DFT results

| Crystal | Space group | Case | Theory | Remark | Result |
|---|---|---|---|---|---|
| TiSi | No. 123 | - | GAM | - | mean Fermi speed 5.167 10⁵ m/s |
| Lu2ZrIn | No. 123 | constrained to the Sc2ZrIn lattice | LDA (VWN) | doubtful | mean Fermi speed 3.121 10⁵ m/s |
| CuAg2Pd | No. 139 | - | TM | doubtful | mean Fermi speed 9.803 10⁵ m/s |
| Ru3Ir | No. 25 | - | GGA-PBEsol | doubtful | mean Fermi speed 5.541 10⁵ m/s |
| TiPtNiZn | I-4m2 | -2.25% uniaxial strain along [100] | r²SCAN | - | mean Fermi speed 1.838 10⁵ m/s; elastic strain energy 1.475 meV atom⁻¹; σ (uniaxial, tension positive) -1.622 GPa |
| AuCuAg | No. 156 | - | r²SCAN | doubtful | mean Fermi speed 11.22 10⁵ m/s |
| MoGeO2 | R-3m | -3% uniaxial strain along [11-20], other dimensions held | WC | - | mean Fermi speed 6.305 10⁵ m/s |
| MoAl | No. 227 | - | LDA | doubtful | mean Fermi speed 5.253 10⁵ m/s |
| MoNi | No. 11 | - | LDA | doubtful | mean Fermi speed 3.372 10⁵ m/s |
| Sc2RuNi | No. 123 | - | vdW-DF3-opt2 | doubtful | mean Fermi speed 3.798 10⁵ m/s |
| HfNbC2 | No. 166 | (11-20)-plane biaxial strain: +3%, cell clamped out of plane | rSCAN | - | mean Fermi speed 6.173 10⁵ m/s |
| Pd3Au | No. 25 | - | r²SCAN | doubtful | mean Fermi speed 2.320 10⁵ m/s |